formula	space group	case	method	remark	result
Ru(CH2CHCHCH2)* → Ru* + CH2CHCHCH2* on the Ru(10-15) surface	-	-	rev-vdW-DF2	this method missed its lab check	activation barrier from the adsorbed reactant 0.82 eV
isolated Sc⁰–Fe⁰ atom pair	-	lowest electronic state found, classical scattering, repulsive part of the potential, vs. center-of-mass energy	scalar-relativistic CCSD(T)	not checked against measurements; a point of its curve is missing; less sure, as one determinant describes the pair poorly	momentum-transfer cross section (at 100 eV) 2.84 Å²; momentum-transfer cross section (at 300 eV) 1.78 Å²; momentum-transfer cross section (at 1000 eV) 0.986 Å²; momentum-transfer cross section (at 3000 eV) 0.486 Å²
Cu2O(100) with a bridging OH density of 5.6 nm⁻², as a model of the native oxide on Cu	-	reaction O-H* + Si(nPr)(OMe)3 → O-Si(nPr)(OMe)2* + MeOH (Si(nPr)(OMe)3 = trimethoxy(propyl)silane), surface cell area 1.43 nm²	rev-vdW-DF2//r2SCAN+rVV10	not checked against measurements	reaction energy (from the separated reactants to the adsorbed products) -1.10 eV; reaction energy (from the separated reactants to the separated products) -0.58 eV; desorption energy of the gaseous product 0.52 eV
cleavage of SiH* to H* + Si* on Ir(211) with a preadsorbed F adlayer of areal density 14.6 nm⁻²	-	supercell area of 1.09 nm²	optB88-vdW//rev-vdW-DF2	the same calculation in rev-vdW-DF2 missed its lab check on clean surfaces' barriers; the layer has a lower arrangement that the search missed; the layer rearranges into a higher form than its reference, and a lower one may exist; a reactant or product has no intact minimum	energy of the transition state less that on the clean surface, both relative to the gas 2.58 eV
c-silicon	-	defect pair of platinum on a lattice site and boron on a lattice site, charge -1, Cs symmetry, local vibrational mode: the 3rd highest of 3	r2SCAN meta-GGA	less sure, as it changed much in a smaller cell	isotope shift of the harmonic wavenumber (¹⁰B in place of ¹¹B at the defect's B) 21.8 cm-1
Nd-doped wurtzite GaN with Nd on 4.17% of cation sites	-	fully relaxed, single Ga46Nd2N48 SQS	HSE06 hybrid DFT	not checked against measurements	static permittivity perpendicular to c (at fixed strain) 9.73; static permittivity along c (at fixed strain) 10.86
amorphous In-Ga-Zn oxide (In:Ga:Zn = 4:2:3)	-	O atom (bonded to 1 In, 2 Ga and 1 Zn; 3.41 Å from the defect) at an O vacancy (charge +2; the missing O was bonded to 3 In; nearest metals In at 2.3 Å, In at 2.4 Å, In at 2.7 Å, Ga at 3.0 Å and Zn at 3.1 Å)	r2SCAN meta-GGA	not checked against measurements; a learned potential made the glass; includes a lasting rearrangement of the glass; without the cell's charged background, about 0.2 eV higher per unit of positive charge; with the core hole its sign may differ	initial-state O 1s binding-energy shift (relative to its element's mean in the defect-free film) 0.86 eV; initial-state O 1s binding-energy shift (relative to the same atom without the defect) 0.15 eV
polar orthorhombic (Pca21) ZrO2 with Tm on 12.5% of the cation sites and compensating vacancies on 3.12% of the O sites	-	stress-free, one quasi-random Zr28Tm4O62 cell	HSE06 hybrid DFT	the polar phase is strongly distorted	mean static permittivity (at fixed strain) 30.6; static permittivity along the long axis a (at fixed strain) 25.3; static permittivity along b (at fixed strain) 27.7; static permittivity along the polar axis c (at fixed strain) 38.7
Br⁻ + NbBr4⁺ ion-pair channel of gas-phase NbBr5 under electron impact	-	-	PBE0-D3(BJ)//ωB97X-D3(BJ)	not checked against measurements	thermochemical threshold energy at 0 K 6.40 eV
second intermediate in the aqueous cleavage of the B-O bond of BF2-OSi(OH)3 (a cluster model of borosilicate glass) by water (helped by H3PO4)	-	3 further explicit waters, etchant at 1 mol/L, associative path; at this point: adduct	B3LYP-D4/C-PCM	-	B-O distance (bond to the leaving group) 1.568 Å
wurtzite gallium nitride	-	defect pair of a nitrogen monovacancy and a scandium-for-gallium substitution, overall spin moment 0 μB when the defect charge is +1, 1 μB when it is 0	HISS	-	mass-weighted displacement ΔQ between the charge states (+1/0) 2.34 amu^½ Å; largest displacement of an atom between the charge states (+1/0) 0.13 Å
clean (001)-oriented monoclinic HfO2 surface	-	Cl atom (bonded to Mo) of intact adsorbed MoO2Cl2, surface coverage 0.95 nm⁻²	PBEsol ΔSCF on r2SCAN+rVV10 geometries	its lab check passed, but had no case like this; the surface is metastable, as it has a lower form; partly dissociated, with a bond stretched by over 18%; at best metastable, as a reacted form is lower; a bond of the surface opens	core-level Cl 2p3/2 binding energy (from the vacuum level of the adsorbate-free surface, calibrated to one measured line) 203.92 eV
gaseous Ag(PH3)⁻	-	in loosely held pieces, anion of: (phosphine)silver	ωB97M-V//ωB97X-D3(BJ)	-	ground-state spin multiplicity 1
otherwise H-covered Ge(110)	-	band of the Si-C stretch of CH3 bonded to Si (mixed with the wag of SiH2 bonded to C and Ge; one mode per cell) at the reacting site after the step SiH3CH3(g) → SiH2CH3* + H* (at two bonded surface atoms (bare Ge and bare Ge)), 1.4 nm² cell	DFT (PBEsol)	the product may have lower forms	mean length of the stretching bonds 1.877 Å
gas-phase dissociative attachment (e + InH(NH2)2 → NH2 + InH(NH2)⁻)	-	-	r2SCAN-D4//ωB97X-D3(BJ)	not checked against measurements; a structure keeps a stray imaginary mode	thermochemical threshold energy at 0 K 1.48 eV
elementary step BHOC(CH3)(CHC(CH3)(O))(ads) → acac(ads) + BH(ads) on the Cu(111) surface	-	acac: acetylacetonate	harmonic transition-state theory on r2SCAN+rVV10//rev-vdW-DF2	the same calculation in rev-vdW-DF2 missed its lab check on barriers	log10 of the forward rate constant in s⁻¹ (200 °C) 1.9; log10 of the forward rate constant in s⁻¹ (300 °C) 3.8; log10 of the forward rate constant in s⁻¹ (400 °C) 5.2; log10 of the backward rate constant in s⁻¹ (300 °C, per site at unit coverages) 9.1
interstitial H near the interface of amorphous ZrO2 on amorphous Al2O3	-	2.2 Å into the amorphous Al2O3 from interface 1, bonded to 1 O at charge +1, bonded to 1 Al at charge -1	r2SCAN meta-GGA	one site in one model; the same calculation in HSE06 missed its lab check	transition level above valence band of amorphous ZrO2 (+1/-1) 3.33 eV
OH⁻-induced splitting of Hf(OH)3-OHf(OH)3 (HfO2 model cluster) at its Hf–O bond under aqueous conditions	-	explicit solvation by 3 extra waters, 1 molar etchant, hydrolytic mechanism	r2SCAN-D4/SMD//B3LYP-D4	this method missed its lab check; includes the metal's uptake of water; the metal may hold too few waters; forms with a further bridge, which can be much lower, were left out	Gibbs energy of the reactant complex relative to the separated reactants (25 °C) -136.6 kJ/mol; Gibbs energy of the transition state relative to the separated reactants (Hf-O breaks, 25 °C) -88.3 kJ/mol; Gibbs energy of the product complex relative to the separated reactants (25 °C) -88.1 kJ/mol
the reaction NH3* + Cl* → NH2* + HCl* on Rh(111) precovered with 4.0 Cl per nm²	-	1.01 nm² cell	RPBE//rev-vdW-DF2	only an estimate, as no saddle converged	activation barrier from the separately adsorbed reactants 1.66 eV
O2 adsorbed on chlorinated rutile TiO2(110), with 2.6 terminal Cl and 2.6 bridging Cl per nm²	-	coverage 0.87 per nm², intact	r2SCAN+rVV10	-	net Bader charge on the adsorbate -0.01 e; vacuum level shift on adsorption -0.12 eV; magnitude of the adsorbate's Hirshfeld spin moment 1.95 μB
reaction Ti(cyclo[CCHCHCHCH])(Cp)* → Ti(Cp)* + cyclo[CCHCHCHCH]* on Si-terminated C54-TiSi2(111)	-	-	harmonic transition-state theory on rev-vdW-DF2	this method missed its lab check on barriers	log10 of the forward rate constant in s⁻¹ (200 °C) 2.8; log10 of the forward rate constant in s⁻¹ (300 °C) 4.7; log10 of the forward rate constant in s⁻¹ (400 °C) 6.1
gas-phase dissociative ionization e⁻ + ZnHEt → ZnEt⁺ + H + 2 e⁻	-	-	PBE0-D3(BJ)//ωB97X-D3(BJ)	not checked against measurements	thermochemical threshold energy at 0 K 10.14 eV
elementary step WOCl4* + B* → WOCl3* + BCl* on W(110)	-	-	RPBE//rev-vdW-DF2	the barrier may be far too high, as the path may not begin at the reactant's lowest pose	activation barrier from the separately adsorbed reactants 0.67 eV
β-silicon nitride	-	defect pair of interstitial oxygen and interstitial oxygen, charge -1, spin 1/2, about C1 symmetry, nucleus: N with 1 N at 1.36 Å and 2 Si at 1.73 to 1.75 Å, 1.36 Å from the atom with the most spin	HSE06 hybrid DFT	the sign means little, as η is near 1	quadrupole coupling eQVzz/h of ¹⁴N -4.71 MHz; field-gradient asymmetry η 0.91
CH2N(C)CHC adsorbed on Ni-terminated δ-Ni2Si(100) (axes b < a < c)	-	-	r2SCAN+rVV10//rev-vdW-DF2	the same calculation in rev-vdW-DF2 missed its lab check	formation energy (against CH4(g), NH3(g) and H2(g)) 7.72 eV
F_O defect in a-In-Ga-Zn-O with a cation ratio of In:Ga:Zn = 4:1:1	-	original O-site coordination: 1 Zn + 3 In at 2.02, 2.16, 2.16 and 2.39 Å, respectively	HSE06 (relaxed in HSE06)	a learned potential made the glass; not checked against measurements; one site in one model	transition level below conduction band (+1/-1) -0.77 eV
aqueous oxidation of the Si-H bond of SiH(SiH3)2-H (a cluster model of silicon) by H2O2 with HF	-	one-step oxidation mechanism, with 3 additional explicit waters, etchant as a preformed complex at 1 M	PBE0-D3(BJ)/SMD//B3LYP-D4	this method missed its lab check; B3LYP-D4 and ωB97M-V disagree, so the saddle may be misplaced	Gibbs energy barrier at 25 °C (largest rise from the reactants or any minimum reached first) 135.3 kJ/mol; log10 of the Eyring rate per bond in s⁻¹ (25 °C, 1 mol/L of preassociated etchant) -10.9
a-InGaZnO4	-	Zn atom (bonded to 4 O; 3.81 Å from the defect) at an O vacancy (charge 0; the missing O was bonded to 1 In, 1 Ga and 1 Zn; nearest metals In at 1.6 Å, Ga at 1.7 Å, Zn at 2.2 Å, Zn at 3.0 Å and Ga at 3.6 Å)	LAK on r2SCAN geometries	such values missed their lab check; a learned potential made the glass	quadrupole coupling C_Q of ⁶⁷Zn 19.8 MHz
amorphous SiO2 surface with an OH density of 4.1 nm⁻²	-	reaction O-H* + Ru(tmm)(CO)3 → O-Ru(CO)3(tmm·H)* (Ru(tmm)(CO)3 = tricarbonyl(trimethylenemethane)ruthenium) at a full inhibitor layer of butyl(dimethylamino)dimethylsilane (bound by SiMe2(nBu)(NMe2) + H* → SiC6H15* + C2H7N; 2.1 per nm²), less one molecule per cell,, surface cell area 1.45 nm²	optB88-vdW//r2SCAN+rVV10	not checked against measurements; from a constrained structure, not a true saddle; one patch of a glass that a learned potential made; the slab has a lower form	transition-state energy (relative to the separated reactants) 0.37 eV; activation barrier (from the adsorbed state) 1.25 eV; shift of the transition-state energy by the inhibitor (inhibited less uninhibited surface, each at its best site) 0.47 eV
amorphous multicomponent oxide with In, Ga and Zn cations in a mole ratio of 1:3:2	-	Ga atom (neighbours O at 1.85, 1.88, 1.88 and 1.94 Å; nearest metal Ga at 2.89 Å; 2.43 Å from the defect) at interstitial H (charge 0; as H on metal; nearest metals Zn at 1.8 Å, Ga at 2.4 Å, Ga at 2.6 Å, Ga at 3.1 Å and Ga at 3.3 Å)	LAK on r2SCAN geometries	a learned potential made the glass; the isotropic part lacks core polarization; this form is never the stable one in HSE06	isotropic ⁶⁹Ga hyperfine coupling -42.5 MHz; principal ⁶⁹Ga hyperfine value (smallest in size) -38.9 MHz; principal ⁶⁹Ga hyperfine value (middle in size) -44.0 MHz; principal ⁶⁹Ga hyperfine value (largest in size) -44.6 MHz
bixbyite In2O3	Ia-3	N on O's site next to N on O's site, charge +1, spin 1/2, about C2 symmetry, nucleus: O with 4 In at 2.11 to 2.24 Å, 2.92 Å from the atom with the most spin, mean of 2 alike	HSE06 hybrid DFT	rough, as it's sensitive to the k-mesh	principal ¹⁷O hyperfine value (smallest in size) -0.39 MHz; principal ¹⁷O hyperfine value (middle in size) 3.04 MHz; principal ¹⁷O hyperfine value (largest in size) 3.59 MHz; core-polarization part of the isotropic ¹⁷O hyperfine coupling 0.92 MHz
Ru(CO)2* → Ru(CO)* + CO* on Al-terminated RuAl(100)	-	-	harmonic transition-state theory on optB88-vdW//rev-vdW-DF2	the same calculation in rev-vdW-DF2 missed its lab check on barriers	log10 of the forward rate constant in s⁻¹ (200 °C) -8.6; log10 of the forward rate constant in s⁻¹ (300 °C) -5.0; log10 of the forward rate constant in s⁻¹ (400 °C) -2.4; log10 of the backward rate constant in s⁻¹ (300 °C, per site at unit coverages) 6.3